We ran vdW-DF3-opt2 on InMg₂NaSe₂S₂ (Fmm2) and found that its Hill shear modulus is 12.18 GPa, its VRH-averaged elastic modulus E is 33.33 GPa, its highest Gamma-point phonon wavenumber of the calculated cell is 326.5 1/cm, its Poisson's ratio ν_H in the Hill approximation is 0.368, its polycrystalline P-wave velocity is 4.258 km/s and its shear sound speed (polycrystalline) is 1.946 km/s.
When PdRb₂O₂ (Cmc2₁) is calculated with PBEsol, the heat of formation is -1.01 eV atom⁻¹.
We ran PET-MAD-S 1.6 (machine-learned potential) on Bi₂Cd₂NaK (P4mm) and found that its heat of formation is -0.37 eV atom⁻¹.
We ran r2SCAN on TaScCa₂O₆ (P4/mmm) and found that its heat of formation is -3.34 eV atom⁻¹.
When CuAu₃ (Pm-3m) (+2% equibiaxial strain in (110)) is calculated with HISS, the lowest optical phonon frequency at Γ (imaginary shown as negative) is 78.28 1/cm.
When Ca₆S₅ (C2/m) is calculated with HSE06, the average volume per atom is 25.0 A^3/atom.
We ran HSE06 on AgAuZnLa (R3m) and found that its theoretical band gap is 0.00 eV.
When GaInZrSc (P4mm) is calculated with r2SCAN, the heat of formation is -0.55 eV atom⁻¹.
When Na2SnGeCl6 (R3) is calculated with PBEsol, the mean high-frequency relative permittivity is 3.603, the zero-frequency electronic refractive index (directional average) is 1.898 and the birefringence n_∥ − n_⊥ relative to the optic axis is -0.001.
We ran SCAN+rVV10 on zincblende ZnS and found that its theoretical band gap is 2.70 eV. Experimentally, it has a band gap of 3.6 eV (sphalerite).
We ran r2SCAN on RhIrW₂ (P4/mmm) and found that its theoretical band gap is 0.00 eV.
When Na2AgAuTe2 (P-6m2) is calculated with PBEsol, the elastic tensor component C33 is 23.25 GPa, the elastic tensor component C44 is 7.37 GPa, the Poisson's ratio ν_H in the Hill approximation is 0.335, the polycrystalline P-wave velocity is 2.784 km/s, the shear sound speed (polycrystalline) is 1.386 km/s and the θ_D from the mean sound velocity is 156.5 K.
When ordered Mg₀.₇₅Zn₀.₂₅Se (Cm) is calculated with LDA, the average volume per atom is 24.8 A^3/atom.
When Ga₂Au₂GdSr (P-3m1) is calculated with r2SCAN, the total magnetic moment per atom is 1.22 μB per atom.
When Sn₂ZrS₄Se₂ (P3m1) (at 4 gigapascals) is calculated with r2SCAN+D3(BJ), the relative volume variation is -9.010 %.
When NbTaAu₂Ag₄Se₈ (P-4m2) is calculated with r2SCAN, the average volume per atom is 29.3 A^3/atom.